| formula | space group | method | result |
|---|---|---|---|
| Pd-Mn compound PdMn$_{8}$ | I4/mmm | r²SCAN | density 9.172 g/cm³; mean distance to the nearest neighbour 2.370 Å; lattice constant a 7.504 Å; lattice constant c 3.510 Å; mean distance from the Mn site to its 12 nearest neighbours 2.487 Å |
| Na$_{2}$RhO$_{2}$F | P$\bar{3}$m1 | r²SCAN | density 4.995 g/cm³; mean distance to the nearest neighbour 2.171 Å; lattice constant a 3.137 Å; lattice constant c 7.798 Å; mean distance from the Na site to its 6 nearest neighbours 2.316 Å |